r²SCAN ΔSCF on r²SCAN+rVV10 geometries gives a surface O atom (bonded to H and 2 Hf, and to Hf of the adsorbate; level with the adsorbate-free surface's top heavy atom) beside the adsorbed product of the step O-H* + Hf(NEtMe)4 → O-Hf(NEtMe)3* + HNEtMe on hydroxylated m-HfO2(001) slab with 7.6 bridge-bonded OH per nm² of surface (adsorption density 0.95 nm⁻²) (remark: its lab check passed, but had no case like this; the product may have lower forms) an EB(O 1s) (adsorbate-free surface E_vac = 0, calibrated to one experimental line) of 537.26 eV, an O 1s CLS relative to the substrate component of 1.96 eV, an O 1s initial-state shift vs. the substrate line of 1.04 eV and a core-hole screening contribution to the O 1s BE shift relative to the substrate signal of 0.92 eV.